| Crystal | Case | Functional | Remark | Result |
|---|---|---|---|---|
| the reaction AlClF2* → AlClF* + F* on Al-terminated RuAl(100) | - | RPBE//rev-vdW-DF2 | - | barrier height from the adsorbed reactant to the transition state 1.04 eV; energy of the activated complex relative to the reactant in the gas phase -1.06 eV |
| decomposition of surface-bound AlHBr2 to surface-bound AlHBr and bromine adatom on Mo(110) | - | r2SCAN+rVV10//rev-vdW-DF2 | the same calculation in rev-vdW-DF2 missed its lab check; the saddle is mainly another motion than the bond's breaking; the top lies below the separated reactants or products | barrier height from the adsorbed reactant to the transition state -0.01 eV; energy of the activated complex relative to the reactant in the gas phase -3.24 eV |
| decomposition of surface-bound C2H5 to surface-bound CH3CH and hydrogen adatom on Ir(211) | - | r2SCAN+rVV10//rev-vdW-DF2 | the same calculation in rev-vdW-DF2 missed its lab check | barrier height from the adsorbed reactant to the transition state 0.10 eV |
| splitting of Co(PF3)4* into Co(PF3)3* + PF3* on the mixed cobalt/silicon-terminated CoSi(100) surface | - | r2SCAN+rVV10//rev-vdW-DF2 | the same calculation in rev-vdW-DF2 missed its lab check; the path may rise further; only an estimate, as no saddle converged; the slab's lower magnetic state isn't used | barrier height from the adsorbed reactant to the transition state 0.10 eV |
| reaction Ru(chd)(CO)* → Ru(chd)* + CO* on Ru(0001) | chd: 1,3-cyclohexadiene | rev-vdW-DF2 | this method missed its lab check | barrier height from the adsorbed reactant to the transition state 0.49 eV |
| the reaction Al(CH3)2F* → Al(CH3)2* + F* on Al-terminated Al3Ta(110) | - | rev-vdW-DF2 | this method missed its lab check; the top lies below the separated reactants or products | barrier height from the adsorbed reactant to the transition state 0.63 eV; energy of the activated complex relative to the reactant in the gas phase -0.93 eV |
| reaction MoF* → Mo* + F* on Mo/N-terminated β-Mo2N(001) | - | optB88-vdW//rev-vdW-DF2 | the same calculation in rev-vdW-DF2 missed its lab check | barrier height from the adsorbed reactant to the transition state 1.04 eV |
| reaction Ta(HN(CH3)2)(N(CH3)2)3(NH)* → Ta(N(CH3)2)3(NH)* + HN(CH3)2* on N-terminated ε-TaN(10-11) | - | rev-vdW-DF2 | this method missed its lab check | barrier height from the adsorbed reactant to the transition state 0.35 eV |
| CH3NCH* dissociation to CH2NCH* + H* on the HfN(100) surface exposing both Hf and N | - | r2SCAN+rVV10//rev-vdW-DF2 | the same calculation in rev-vdW-DF2 missed its lab check; the program warned about an electronic state | barrier height from the adsorbed reactant to the transition state 1.16 eV |
| decomposition of surface-bound CF3 to surface-bound CF2 and fluorine adatom on W(110) | - | optB88-vdW//rev-vdW-DF2 | the same calculation in rev-vdW-DF2 missed its lab check; further bonds break past the saddle | barrier height from the adsorbed reactant to the transition state 0.02 eV |
| dissociation of adsorbed SiFI2 into adsorbed SiFI and adsorbed I on the Ru/Si-terminated (110) surface of CsCl-type RuSi | - | r2SCAN+rVV10//rev-vdW-DF2 | the same calculation in rev-vdW-DF2 missed its lab check | barrier height from the adsorbed reactant to the transition state 0.35 eV |
| formation of C2H4* and H* from C2H5* on the Al/Ni-terminated NiAl(110) slab with CN preadsorbed at a surface density of 4.3 nm⁻² | 0.94 nm² cell | optB88-vdW//rev-vdW-DF2 | the same calculation in rev-vdW-DF2 missed its lab check on clean surfaces' barriers; the search may have missed a lower arrangement of the layer | barrier height from the adsorbed reactant to the transition state 0.84 eV; reverse barrier height, E_b,rev, from products at infinite separation on the surface 0.66 eV; E_TS(covered) − E_TS(clean), both relative to the gas phase -0.21 eV |
| decomposition of surface-bound CH3C(O)O to surface-bound CH2C(O)O and hydrogen adatom on Cu(111) | - | optB88-vdW//rev-vdW-DF2 | the same calculation in rev-vdW-DF2 missed its lab check | barrier height from the adsorbed reactant to the transition state 1.97 eV |
| splitting of CHCHCHC* into CHCHC* and CH* on the (010) face of NiSi terminated by nickel and silicon (b the shortest axis, c the longest) | - | optB88-vdW//rev-vdW-DF2 | the same calculation in rev-vdW-DF2 missed its lab check; the surface itself rearranges | barrier height from the adsorbed reactant to the transition state 1.82 eV |
| the reaction CH3NH* → CH3* + NH* on Si-terminated hexagonal MoSi2(10-11) | - | r2SCAN+rVV10//rev-vdW-DF2 | the same calculation in rev-vdW-DF2 missed its lab check | barrier height from the adsorbed reactant to the transition state 2.51 eV |
| the reaction SiH2F* → SiH2* + F* on Si-terminated CoSi2(111) | - | r2SCAN+rVV10//rev-vdW-DF2 | the same calculation in rev-vdW-DF2 missed its lab check | barrier height from the adsorbed reactant to the transition state 0.37 eV |
| the reaction N2* → 2 N* on Rh(111) precovered with 6.0 N per nm² | 1.01 nm² cell | rev-vdW-DF2 | this method missed its lab check on clean surfaces' barriers; the layer has a lower arrangement that the search missed | barrier height from the adsorbed reactant to the transition state 3.06 eV; energy of the activated complex relative to the reactant in the gas phase 2.47 eV; E_TS(covered) − E_TS(clean), both relative to the gas phase 0.92 eV |
| reaction Al(C2H5)(acac)* → Al(C2H5)* + acac* on Al-terminated θ-CuAl2(001) | acac: acetylacetonate | rev-vdW-DF2 | this method missed its lab check; DFT didn't follow the whole path | barrier height from the adsorbed reactant to the transition state 0.87 eV |
| the reaction AlCl4* → AlCl3* + Cl* on Al-terminated Al3Ti(110) | - | rev-vdW-DF2 | this method missed its lab check | barrier height from the adsorbed reactant to the transition state 0.01 eV |
| the reaction Al(N(CH3)2)3I* → Al(N(CH3)2)2I* + N(CH3)2* on Al/Sc-terminated Al3Sc(111) | - | RPBE//rev-vdW-DF2 | - | barrier height from the adsorbed reactant to the transition state 0.67 eV |
| the reaction PtI2* → PtI* + I* on Si-terminated PtSi(011) (axes b < a < c) | - | rev-vdW-DF2 | this method missed its lab check | barrier height from the adsorbed reactant to the transition state 0.23 eV |
| the reaction cyclo[CH2CH2CH2CHCH]* → cyclo[CH2CH2CHCHCH]* + H* on Si-terminated MnP-type RhSi(011) (axes b < a < c) | - | RPBE//rev-vdW-DF2 | - | barrier height from the adsorbed reactant to the transition state 0.81 eV; energy of the activated complex relative to the reactant in the gas phase 0.70 eV |
| the reaction AlH2(N(CH3)2)* → AlH2* + N(CH3)2* on Al/Ir-terminated IrAl(110) | - | optB88-vdW//rev-vdW-DF2 | the same calculation in rev-vdW-DF2 missed its lab check; a bond is so stretched that an adsorbate may be little more than its pieces | barrier height from the adsorbed reactant to the transition state 0.93 eV |
| loss of iodine from SiIN(C(CH3)(NCH3))(CH3)* to form SiN(C(CH3)(NCH3))(CH3)* and I* on the Si-terminated (111) facet of NiSi2 | - | optB88-vdW//rev-vdW-DF2 | the same calculation in rev-vdW-DF2 missed its lab check | barrier height from the adsorbed reactant to the transition state 0.24 eV |